Calculated properties

HISS run on Mo₂NbC₂ (space group R3̄m) finished: theoretical E_g = 0.00 eV
LC-ωPBE run on AgBaO₄ (space group P1̄) finished: bulk modulus = 56 GPa
LDA run on ordered Si₀.₅Ge₀.₃₇₅Sn₀.₁₂₅ (space group P3m1) finished: N(E) within ~0.2 eV of E_F = 0.093 states/eV per atom
LDA run on ordered Mg₀.₅Zn₀.₅Te (space group P4̄m2), +2.4% [001] uniaxial strain finished: E(ε) − E(0) = 1.763 meV per atom, uniaxial stress (+ tensile, − compressive) = 0.822 GPa
HSE06 run on HgS (space group R3m) finished: theoretical E_g = 0.44 eV; vs lab value: HgS (α (trigonal)): band gap 2.0 eV
mTASK run on ordered PbSe₀.₂₅Te₀.₇₅ (space group P4/mmm), -1.5% (110) biaxial strain finished: theoretical E_g = 1.21 eV
r2SCAN run on ordered In₁.₂₅Ga₀.₂₅Al₀.₅O₃ (space group P1), biaxially strained by +3% in the (100) plane, cell otherwise fixed finished: E(ε) − E(0) = 23.61 meV per atom, mean in-plane stress (negative in compression) = 9.984 GPa
LDA run on PdFe₂Nb₂Ti (space group I4mm) (remark: doubtful: it includes the strain energy of another functional's geometry) finished: E_f = -0.29 eV atom⁻¹
GW (G0W0@r²SCAN) run on half-Heusler SnRhTa finished: theoretical minimum vertical band gap = 2.057 eV
r2SCAN run on PdTaS₂ (space group R3̄m), lattice fixed to that of VPdS₂ finished: N(E) within ~0.2 eV of E_F = 0.265 states/eV per atom, average electron speed at the Fermi level = 5.722 10⁵ m/s, Drude plasma energy ħω_p averaged over directions = 3.933 eV, unscreened plasma energy in the basal plane = 4.466 eV, bare c-axis plasma frequency ω_p,c = 2.550 eV, mean ρ_0 × λ over crystal directions = 20.67 10⁻¹⁶ Ω m²
PBEsol run on HgK₂Te₂ (space group I4/mmm) finished: average high-frequency dielectric constant = 4.119, threshold energy for strong absorption (10 per micrometer) = 2.827 eV, reflectivity at 589 nm = 19.31 %, refractive index at a wavelength of 589 nm = 2.564, optical constant k at λ = 589 nm = 0.090, refractive index at a wavelength of 193 nm = 1.205
LDA run on Mg₄SrS₃O₂ (space group Cm) (remark: doubtful: it includes the strain energy of another functional's geometry) finished: mixing energy relative to SrMg₄S₅ and SrMg₄O₅ in the C2/m structure = 123.6 meV per atom